Simulation summary

[transition-state theory on r2SCAN+rVV10] W (110), bare, MoCl5 adsorbed on a full inhibitor layer of bis(dimethylamino)dimethylsilane (bound by SiMe2(NMe2)2 → SiC4H12N* + C2H6N*; 1.3 per nm²), lateral cell area 1.48 nm², under 10 Pa of gas (remark: not checked against measurements; the adsorbed precursor is ionized, so this holds only at about one per cell; with estimated vibrations): log₁₀ of the equilibrium fractional surface coverage of the undissociated molecule at 400 °C, reactions excluded = 0.0
[r2SCAN-D4/SMD//B3LYP-D4] aqueous-phase Zn–O bond scission by HF in the Zn(OH)(H2O)2–OGa(OH)2(H2O) cluster model of In-, Ga-, Zn- or Sn-based oxides (IGZO, ITO, etc.), 3 additional explicit waters, etchant concentration 1 mol/L, via initial coordination of the entering group to the metal (remark: this method missed its lab check; the change with temperature is unreliable; the metal has fewer neighbors than in many solids, so may react far more easily than its film; the metal may hold too few waters; ωB97M-V's barriers on metals are below measured ones; forms with a further bridge, which can be much lower, were left out): decadic logarithm of the Eyring–Polanyi rate per bond in s⁻¹ at 80 °C with etchant at 1 mol dm⁻³ = 9.2
[HSE06 ΔSCF on r2SCAN+rVV10 geometries] β-Si3N4 (0001) with surface densities of 6.0 nm⁻² for NH2 and 6.0 nm⁻² for NH, C atom (in C6H19HfN4; bonded to 3 H and C; one of 2 alike) of the adsorbed product of the step N-Hf(NEtMe)3* + N2H4 → N-Hf(NEtMe)2(NHNH2)* + HNEtMe (earlier: Hf(NEtMe)4 binds at N-H and loses NEtMe as HNEtMe), adsorbate coverage of 0.67 per nm² (remark: not checked against measurements; the product may have lower forms): C 1s BE shift referenced to C attached to 3 H and one C in TEMAHf vapor = -1.50 eV
[harmonic transition-state theory on optB88-vdW//rev-vdW-DF2] SiClN(C(CH3)(NCH3))(CH3)* → Me-amd* + SiCl* on Si-terminated RhSi(011) (MnP-type, b < a < c), Me-amd: N,N'-dimethylacetamidinate (remark: the same calculation in rev-vdW-DF2 missed its lab check on barriers): log₁₀ of the forward rate constant kf (s⁻¹) at 200 °C = 6.0, log₁₀ of the forward rate constant kf (s⁻¹) at 300 °C = 7.2, log₁₀ of the forward rate constant kf (s⁻¹) at 400 °C = 8.1
[r2SCAN + Boltzmann transport with a constant mean free path] La2RhIn8 [P4/mmm], r²SCAN geometry (remark: this method missed its lab check; so anisotropic that a polycrystal's value can lie far from the mean): ordinary Hall coefficient for B ∥ a and ωcτ ≪ 1 at 295 K (RH < 0 for electrons) = -3.10 ×10⁻¹⁰ m³/C, low-field ordinary Hall coeff. (295 K, B ∥ c, n-type negative) = -4.66 ×10⁻¹⁰ m³/C, ordinary Hall coefficient R0 in the weak-field limit at 295 K, averaged over directions (negative for electron-like carriers) = -3.62 ×10⁻¹⁰ m³/C
[transition-state theory with Eckart tunneling on ωB97M-V//ωB97X-D3(BJ)] vapor-phase oxidative addition (OA) step RhCl(CO) + CH4 → RhH(CH3)Cl(CO) (remark: this method missed its lab check on rates; needs a change of spin, so may be far slower; may be far slower at low pressure): log10 of the singlet-channel reaction efficiency k/k_coll at 100 °C in the high-pressure limit = -5.5, log10 of the singlet-channel reaction efficiency k/k_coll at 200 °C in the high-pressure limit = -5.0, log10 of the singlet-channel reaction efficiency k/k_coll at 300 °C in the high-pressure limit = -4.7, log10 of the singlet-channel reaction efficiency k/k_coll at 400 °C in the high-pressure limit = -4.4
[rev-vdW-DF2] the reaction Si3H8* + Cl* → SiH3SiH2SiH2* + HCl* on Si-terminated C49-TiSi2(021) (axes a < c < b) (remark: this method missed its lab check; an adsorbate has partly split): activation barrier from reactants adsorbed at infinite separation = 2.14 eV
[HSE06 on r2SCAN geometries] amorphous In-Zn oxide (In:Zn = 1:1), O atom (bonded to 3 In at 2.11 to 2.22 Å), defect-free, quenched sample 4 (remark: such values missed their lab check; a learned potential made the glass): ¹⁷O quadrupolar coupling constant C_Q = 3.17 MHz